{"formula": "ordered In₁.₅Ga₀.₅S₁.₅Se₁.₅", "sg": "R3, no. 146", "case": "-2% biaxial strain in the (0001) plane", "xc": "HSE06", "volume [Å³/atom]": 22.3}
{"formula": "BaSiCl₅F", "sg": "I4mm, no. 107", "xc": "AM05", "volume [Å³/atom]": 32.3}
{"formula": "Zn₇Rh", "sg": "Fm3̄m, no. 225", "xc": "r2SCAN", "remark": "doubtful", "density of states within about 0.2 eV of the Fermi level [states/eV per atom]": 0.304}
{"formula": "ZrS2", "sg": "C2/m", "xc": "PBEsol", "elastic Debye temperature [K]": 331.9}
{"formula": "CaSn₂Se₃", "sg": "P3̄m1, no. 164", "xc": "PBEsol", "lattice constant a [Å]": 4.204, "lattice constant c [Å]": 10.37, "density [g/cm³]": 5.379, "mean distance to the nearest neighbour [Å]": 2.966}
{"formula": "LiCuHfBr₆", "sg": "R3, no. 146", "xc": "PBEsol+U+D3(BJ)", "mean electronic relative permittivity": 3.967, "long-wavelength refractive index (mean over directions)": 1.992, "birefringence (extraordinary less ordinary index)": -0.211}
{"formula": "Ta₂W₂Re", "sg": "I4mm, no. 107", "xc": "HISS+SOC", "volume [Å³/atom]": 16.3}
{"formula": "CaO₂", "sg": "C2/c, no. 15", "case": "+3% uniaxial strain along [010]", "xc": "r2SCAN+D4", "calculated smallest direct gap [eV]": 3.766}
{"formula": "IrRhCdAl", "sg": "F-43m", "xc": "PBEsol", "formation energy [eV/atom]": -0.38}
{"formula": "ordered SnSi₁.₅Ge₀.₅C₂", "sg": "P3m1, no. 156", "case": "+1% uniaxial strain along [11-20]", "xc": "LDA+SOC", "density of states within about 0.2 eV of the Fermi level [states/eV per atom]": 0.103}
{"formula": "SnS", "sg": "P3m1, no. 156", "xc": "r2SCAN+rVV10", "lattice constant a [Å]": 3.753, "lattice constant c [Å]": 4.536, "density [g/cm³]": 4.525, "mean distance to the nearest neighbour [Å]": 2.617, "experimental value": "SnS (orthorhombic, Pnma): density 5.2 g/cm³"}
{"formula": "Nb₂Pd", "sg": "P4/nmm, no. 129", "case": "at 2 GPa", "xc": "HSE12s", "lowest optical phonon at the zone centre (negative if imaginary) [cm⁻¹]": 72.63}
{"formula": "Ti₄N", "sg": "Cmmm, no. 65", "xc": "LDA", "density of states within about 0.2 eV of the Fermi level [states/eV per atom]": 0.734}
{"formula": "NaCl-type ScSe", "case": "+2% biaxial strain in the (001) plane, other dimensions held", "xc": "MACE-MPA-0 (machine-learned potential)", "remark": "without LO-TO splitting", "highest zone-center phonon frequency [cm-1]": 192}
{"formula": "Sc₃In₂Al₂N₇", "sg": "R3̄m, no. 166", "case": "+1% biaxial strain in the (0001) plane", "xc": "HSE06", "volume [Å³/atom]": 10.9}
{"formula": "MnIrPtAu", "sg": "Pmmm, no. 47", "case": "on the lattice of TiIrPtAu", "xc": "HSE06", "net magnetic moment [μB/atom]": 1.33}
{"formula": "CaPbF₆", "sg": "R3̄, no. 148", "xc": "PET-MAD-S 1.6 (machine-learned potential)", "bulk modulus [GPa]": 7}
{"formula": "Mg2HgN2", "sg": "C2/m", "xc": "r2SCAN+rVV10", "mean electron effective mass [m_e]": 0.29}
{"formula": "TiGeS₂Se₂", "sg": "P3̄m1, no. 164", "xc": "LDA", "density of states within about 0.2 eV of the Fermi level [states/eV per atom]": 0.280}
{"formula": "SrEuCu₂As₂", "sg": "P3̄m1, no. 164", "xc": "r2SCAN", "lowest optical phonon at the zone centre (negative if imaginary) [cm⁻¹]": 83.16}
{"formula": "PbAl₂O₄", "sg": "P6₃22, no. 182", "xc": "MVS", "calculated smallest direct gap [eV]": 3.863}
{"formula": "Ca2GeS3", "sg": "P-3m1", "xc": "MS1", "mean electron effective mass [m_e]": 0.38}
{"formula": "ordered Zn₀.₂₅Hg₀.₇₅S", "sg": "I4̄2m, no. 121", "xc": "MACE-MPA-0 (machine-learned potential)", "remark": "without LO-TO splitting", "highest zone-center phonon frequency [cm-1]": 269}
{"formula": "Y₃Ni₂Au", "sg": "P4/mmm, no. 123", "case": "on the lattice of Y3Ni2Cu", "xc": "PBEsol", "density of states within about 0.2 eV of the Fermi level [states/eV per atom]": 0.711}